DFT results

With r2SCAN, we obtain for Cu3SbSe4 (Fmm2) a density of states within about 0.4 eV of the Fermi level of 0.336 states/eV per atom.
With r2SCAN, we obtain for Fe2Te (C2/m) a density of states within about 0.4 eV of the Fermi level of 0.546 states/eV per atom, a spin polarisation near the Fermi level of -34.44 % and a largest spin moment on one atom of 2.994 μB.